Crystal	Space group	Case	measured	Method	Remark	Work function [eV]
VTa2C3 (110)	I4/mmm, #139	thickness t = 8.8 Å	-	PBE	-	3.75
MnP-type PtSi (010)	-	thickness t = 7.3 Å	PtSi (Pnma): work function 4.97 eV	PW91	-	4.95
Ni9PtFe2 (0001)	P-3m1, #164	thickness t = 6.2 Å	-	PBE	-	5.05
AlGaRu2 (110)	P4/mmm, #123	thickness t = 6.3 Å	-	PBE	-	4.52
face-centered cubic Co (001)	-	thickness t = 3.5 Å	Co (fcc, Fm-3m): work function 5 eV	PBE	-	4.58
BaLi4N2 (110)	I41/amd, #141	thickness t = 5.4 Å	-	PBE	-	2.03
WTiC (11-20)	P3m1, #156	thickness t = 4.5 Å	-	PBE	-	3.64
Co5Fe2	-	thin film exposing the (100) face, parent-cubic {310} orientation, with a thickness of about 8 Å	-	PW91	-	4.33
NiGe	-	thin film exposing the (001) face, roughly 9 Å in thickness, outermost Ge sites occupied by Al	-	r2SCAN	-	4.04
EuGe2-type CaSi2 (11-20)	-	thickness t = 3.9 Å	-	PBE+D4	-	4.27
Ti	Fm-3m	(001) surface, 12.2 Å film	Ti (P63/mmc): work function 4.33 eV (clean surface in vacuum)	r2SCAN	-	4.08
TaAs2 (100)	C2/m, #12	thickness t = 8.1 Å	-	r2SCAN	-	4.71
MoNbN2 (11-20)	P-6m2, #187	thickness t = 5.8 Å	-	PBE	-	4.20
FeMnV2 (110)	P4/mmm, #123	thickness t = 6.0 Å	-	r2SCAN	doubtful	4.51
CuLiO (100)	I4/mmm, #139	thickness t = 8.5 Å	-	PBE	-	5.33
MoRu3	P63/mmc	(0001) surface, 6.4 Å film	-	PBEsol	-	5.01
Ga13C2 (11-20)	R-3m, #166	thickness t = 7.6 Å	-	r2SCAN	-	4.22
TiTa2W3	P2/m	(100) surface, 11.2 Å film	-	r2SCAN	-	3.79
Ni2FeMn (100)	I-4m2, #119	thickness t = 7.0 Å	-	PBEsol	not the ground state	4.48
Sn2Ti2S4Te3Se	-	two-dimensional crystal	-	r2SCAN+D3(BJ)-ATM	doubtful	5.62
Cu2Ni2Ru (001)	C2/m, #12	thickness t = 8.1 Å	-	PBEsol	-	4.53
Ni2Co2Fe (100)	C2/m, #12	thickness t = 3.5 Å	-	PBE	-	4.18
Ga3Ru (100)	P42/mnm, #136	thickness t = 16.0 Å	-	LDA	-	4.44
AuO2 (001)	I41/amd, #141	thickness t = 9.5 Å	-	r2SCAN	-	6.65